Computed values

Compound; Space group; Theory; Lowest optical phonon at the zone centre (negative if imaginary) [cm⁻¹]
PdV; P4/nmm; PET-OMat-S (machine-learned potential); 113.9
Al3Ni2Mn; P4/mmm; MACE-MPA-0 (machine-learned potential); 125.6
Ti2CaN3; Immm; PET-MAD-S 1.6 (machine-learned potential); 138.0
Co5FeZr6; Cmmm; EAM (force field); 60.38
Co3Fe; I4/mmm; DFT (PBEsol); 152.8
RhFeBaP2; I-4m2; DFT (PBEsol); 89.82
SnAg2LaGe; I4mm; PET-OMAD-S (machine-learned potential); 21.96
BiSr2F2; I4/mmm; PET-MAD-S 1.6 (machine-learned potential); 69.76
TiWP2; P-3m1; DFT (PBEsol); 205.5
YCo4Sn6; I-42m; r2SCAN meta-GGA; 61.20
SnFe5; C2/m; DFT (PBEsol); 129.8
ordered Hf0.5Ti0.5Pd2Al; P-6m2; DFT (PBEsol); 75.17
Ni4Pd3Co2; C2/m; PET-OMat-S (machine-learned potential); 123.8
CdPb2SeTe2; Imm2; PET-OMat-S (machine-learned potential); -28.32
ordered Cs0.8K0.2H; R-3m; PET-OMat-S (machine-learned potential); 24.09
FeCo5Zn2; I4/mmm; DFT (PBEsol); 155.3